Computed values

tetragonal MoW$_9$Ta$_2$ (space group I4/mmm) by MVS -> density of states within about 0.4 eV of the Fermi level 0.340 states/eV per atom